Computed values

[LDA] CuMgSc (space group Cmcm), fixed MgScPt cell: DOS within ~0.2 eV of EF = 0.740 states/eV per atom
[r²SCAN] N₂YZr (space group P4/mmm): DOS within ~0.2 eV of EF = 0.215 states/eV per atom, mean Fermi velocity ⟨vF⟩ = 8.985 10⁵ m/s, polarization-averaged intraband plasma energy = 6.217 eV, bare in-plane plasma frequency ωp,ab = 6.242 eV, ħω_p,c = 6.168 eV, ρ0λ averaged over transport directions = 12.30 10⁻¹⁶ Ω m²
[BEEF-vdW] Sc2TiPtN (space group P4/mmm): DOS within ~0.2 eV of EF = 0.885 states/eV per atom
[HSE] AlLaMgPd₂ (space group I4̄m2): DOS within ~0.2 eV of EF = 0.480 states/eV per atom
[HSE] Ti3CuAl2 (space group Pm): DOS within ~0.2 eV of EF = 0.390 states/eV per atom
[r²SCAN] FeGa (space group Pm-3m), on the lattice of FeAl: DOS within ~0.2 eV of EF = 0.952 states/eV per atom, mean Fermi velocity ⟨vF⟩ = 3.773 10⁵ m/s, DOS spin polarization near EF = -65.35 %, largest local spin magnetic moment μ_spin = 2.174 μ_B
[r²SCAN] C₂GeSi₃ (space group I4̄m2), (100) plane strained biaxially by -3%: DOS within ~0.2 eV of EF = 0.140 states/eV per atom, polarization-averaged intraband plasma energy = 3.875 eV, ρ0λ averaged over transport directions = 25.74 10⁻¹⁶ Ω m², ΔE vs. the undeformed cell = 18.71 meV/atom, mean biaxial stress (tension positive) = -8.861 GPa
[LDA (VWN)] BaAgInSn2 (space group Imm2): DOS within ~0.2 eV of EF = 0.342 states/eV per atom
[GGA-PBEsol] Co₄Pt (space group Immm): DOS within ~0.2 eV of EF = 1.073 states/eV per atom, DOS spin polarization near EF = -67.14 %, G_VRH = 113.4 GPa, VRH Young's modulus = 294.7 GPa, largest local spin magnetic moment μ_spin = 1.736 μ_B, Poisson's ratio (Hill) = 0.299
[GGA-PBEsol] orthorhombic platinum silicide (space group Pnma): DOS within ~0.2 eV of EF = 0.235 states/eV per atom
[GGA-PBEsol] Au₄Mg₂Ni (space group I4/mmm): DOS within ~0.2 eV of EF = 0.292 states/eV per atom, G_VRH = 49.35 GPa, VRH Young's modulus = 130.0 GPa, second-order elastic constant C11 = 222.4 GPa, second-order elastic constant C12 = 72.27 GPa, second-order elastic constant C13 = 88.69 GPa
[AM05] CuMgY₂ (space group P4mm): DOS within ~0.2 eV of EF = 1.314 states/eV per atom, mean Fermi velocity ⟨vF⟩ = 2.903 10⁵ m/s
[rVV10+SOC] Ga₂PdS₄ (space group C2/m), fixed FeGa₂S₄ cell: DOS within ~0.2 eV of EF = 0.512 states/eV per atom
[HSE] Mo₃Ti (space group Cmcm): DOS within ~0.2 eV of EF = 0.682 states/eV per atom
[MS-PBEl] B₂BaCPt₂ (space group I4/mmm): DOS within ~0.2 eV of EF = 0.147 states/eV per atom
[r²SCAN] CuNbRu (space group P6₃/mmc), fixed NbRuIr cell: DOS within ~0.2 eV of EF = 0.799 states/eV per atom, polarization-averaged intraband plasma energy = 3.323 eV, bare in-plane plasma frequency ωp,ab = 3.217 eV, ħω_p,c = 3.526 eV, ρ0λ averaged over transport directions = 14.65 10⁻¹⁶ Ω m², resistivity–mean free path product in the basal plane = 16.20 10⁻¹⁶ Ω m²